Calculated properties

NH2/NH-terminated β-Si3N4(0001) (6.0 and 6.0 nm⁻², respectively), reaction N-H* + N-Sn(NMe2)3* → (N)2Sn(NMe2)2* + HNMe2 (later ligand exchange; following N-H* + Sn(NMe2)4 → N-Sn(NMe2)3* + HNMe2; the grafted Sn is bonded to one NH of the surface), 1.50 nm² supercell by transition-state theory on RPBE//r²SCAN+rVV10 (remark: r2SCAN+rVV10 missed its lab check on barriers; may be largely strain) → lg(k/s⁻¹) for passage through the transition state at 100 °C -4.0, lg(k/s⁻¹) for passage through the transition state at 200 °C -0.5, lg(k/s⁻¹) for passage through the transition state at 300 °C 1.8, lg(k/s⁻¹) for passage through the transition state at 400 °C 3.4
InGaZnO4 (R3m) with [Sb_Zn] = 4.9×10²⁰ cm⁻³ (4% of all Zn sites), gallium and zinc occupying different crystal layers, neutral dopant superlattice, r2SCAN cell parameters of the undoped host, site symmetry m (Cs), SOC excluded by TASK on r²SCAN geometries (remark: not checked against measurements; one dopant per cell can't show mixed charge states) → number of conduction electrons per impurity atom 1
tetragonal TiAl (titanium aluminide) in P4/mmm, no. 123, L1₀, (110)[1-10] shear, other stresses relaxed by DFT-r2SCAN (remark: run without spin, though a magnetic state lies lower at the highest stress) → shear-induced dilatation at 1.4% shear strain 0.0 %, shear-induced dilatation at 3.5% shear strain 0.0 %, shear-induced dilatation at 7% shear strain 0.0 %, shear-induced dilatation at 10.5% shear strain 0.0 %, shear-induced dilatation at 14% shear strain 0.1 %, shear-induced dilatation at 17.5% shear strain 0.2 %
bulk InAs (F-43m) in which 3.12% of the indium sites are occupied by calcium (impurity density 5.6×10²⁰ cm⁻³), non-SOC calculation, ordered array of charge-neutral dopants, undoped r2SCAN+rVV10 cell parameters by DFT-r2SCAN (remark: not checked against measurements) → impurity potential seen by holes 0.24 eV from EV at a crystal momentum transfer of 0.52 Å⁻¹ (rms matrix element × V_cell) 41 eV Å³
hexagonal V2AlC (vanadium aluminum carbide) in P63/mmc, no. 194, Ni replacing C by DFT-r2SCAN (remark: not checked against measurements) → solution energy of Ni relative to bulk Ni and diamond 4.86 eV
lone Fe ad-atom on Zn(0001) by transition-state theory on RPBE with r²SCAN+rVV10's prefactor (remark: the same calculation in r2SCAN+rVV10 missed its lab check on barriers) → hop frequency per pathway in the easiest direction at 25 °C 8.1e+09 s⁻¹, hop frequency per pathway in the easiest direction at 100 °C 2.6e+10 s⁻¹, hop frequency per pathway in the easiest direction at 250 °C 9.9e+10 s⁻¹
OH⁻ cleavage of the Si–H bond of SiH(NH2)2–H in water, a hydrogen-rich nitride or polysilazane cluster model, explicit solvation by 3 further H2O, 1 mol dm⁻³ etchant, by an associative mechanism by PBE0-D3(BJ)/SMD//B3LYP-D4 (remark: this method missed its lab check) → largest free energy barrier at 25 °C measured from the reactants or any preceding minimum 55.6 kJ/mol, log10 of the Eyring rate constant per bond (s⁻¹) at 25 °C and 1 M etchant 3.1
amorphous-phase Al2SiO5, reaction Al-O + HBr → Al-Br + H-O of one molecule with one Al-O bond, one bond chosen as representative, 1.81 Å long, coordination 4 O at the attacked Al and 3 Al at the leaving O, angles to the bond at that O 110° and 115° by r²SCAN+rVV10 (remark: a learned potential made the glass; other bonds change too; the attacked bond doesn't fully break; the search may have missed a lower form) → ZPVE contribution to the reaction energy ΔEr (w.r.t. the gas-phase reactant and guest-free glass) 0.15 eV
cubic yttrium oxide in Ia-3, no. 206, vacancy-Si pair (Vac_O–Si_Y), C1 geometry, q = +3 by DFT-r2SCAN → average distance between the defect Si atom and 4 neighboring O atoms 1.680 angstrom, total spin moment m_spin 0 Bohr magnetons
amorphous SiO2 with a surface OH concentration of 4.1 × 10¹⁴ cm⁻², etch step (*O)2Si(OH)2 + HF(g) + HF(g) → (*O)SiF(OH)2 + *OH + HF(g) (HF breaking the Si-O back bond, with a second HF as the proton's relay), site with one Si atom initially bonded to four O atoms (1.60, 1.63, 1.64, 1.64 Å), 1.45 nm² surface cell by ωB97M-V//r²SCAN+rVV10 (remark: not checked against measurements; one patch of a glass that a learned potential made; one site of one small amorphous model; the surface is metastable, as it has a lower form) → ΔEco-ads of the two molecules prior to reaction (negative means binding) -1.34 eV, energy change of reaction, separated reactants to products after desorption -0.42 eV, energy of the separated products relative to the separated reactants, at the most favourable site found -0.76 eV, energy change from the separated reactants to the products as adsorbed, desorption not included -0.69 eV
HfO2 in Pca21, Sr on Hf's site next to Y on Hf's site, charge 0, spin 1/2, about C1 symmetry, nucleus: Hf with 7 O at 2.06 to 2.27 Å, 2.1 Å from the atom with the most spin by DD-PBE0 on HSE06 geometries (remark: a lower, rearranged state exists; the electron may be partly the host's own) → atomic spin population (Voronoi partitioning) -0.011 electrons
monoclinic zirconia, As replacing O, 3-fold O site, q = +5, relaxed to an off-site As_i–V_O-like geometry, no phonon–carrier scattering, defect density 1e20 cm⁻³ by HSE06 (partly with r²SCAN force constants) + T-matrix and Boltzmann transport (remark: the same calculation in r2SCAN missed its lab check on dopants that give free carriers; the defect's scattering is probably a little low; the host's anharmonic force constants fit less well than usual) → average phonon-defect relaxation rate 1/τ at 1.5 THz, force-constant change only 14 ns⁻¹, average phonon-defect relaxation rate 1/τ at 2 THz, force-constant change only 78 ns⁻¹, average phonon-defect relaxation rate 1/τ at 3 THz, force-constant change only 190 ns⁻¹, average phonon-defect relaxation rate 1/τ at 4 THz, force-constant change only 240 ns⁻¹, average phonon-defect relaxation rate 1/τ at 6 THz, force-constant change only 290 ns⁻¹, average phonon-defect relaxation rate 1/τ at 8 THz, force-constant change only 290 ns⁻¹
hexagonal La2O3 in P-3m1, Fe on La's site, net spin 6 μB at charge +1 and 5 μB at charge 0 by HISS (remark: the host also self-traps holes; such barriers missed their lab check, and real ones can be far lower) → activation barrier for capture of a hole at charge 0, Marcus model 0.00 eV
amorphous gallium zinc oxide with an atomic Ga:Zn ratio of 1:2, O atom (bonded to 2 Ga and 1 Zn; 1.85 Å from the defect) at interstitial H (charge +1; as a hydroxyl; nearest metals Zn at 2.4 Å, Zn at 2.5 Å, Ga at 2.6 Å, Zn at 2.7 Å and Ga at 3.4 Å) by LAK on r²SCAN geometries (remark: such values missed their lab check; a learned potential made the glass; includes a lasting rearrangement of the glass) → ¹⁷O C_Q 4.65 MHz
wurtzite ZnO in P63mc, Ir on Zn's site, net spin 2 μB at charge +1 and 3 μB at charge 0 by DD-r²SCAN (remark: a lower electronic state was found; such values missed their lab check) → Franck–Condon energy EFC in final charge state +1, from the ground-state geometry of initial charge state 0 1.52 eV
bulk ZnSe (F-43m) in which 3.12% of the selenium sites are occupied by antimony (impurity density 6.9×10²⁰ cm⁻³), periodically repeated neutral impurity with -43m point symmetry, at the pure host's r2SCAN lattice constants, SOC not included by LAK on r²SCAN geometries (remark: not checked against measurements; another form is close in energy, and other methods may prefer it; its carriers are neither clearly free nor bound; the valence band edge is ill-defined) → calculated average minority-spin Sb p-level energy in the gap above the valence-band edge 0.39 eV, calculated lowest energy of the minority-spin Sb p-like state in the forbidden gap, measured from the valence-band maximum 0.21 eV, calculated upper edge of the minority-spin Sb p in-gap level relative to the VBM 0.52 eV, filling of the minority-spin Sb p level in the gap 68 %, Sb character of the minority-spin Sb p level in the band gap 39 %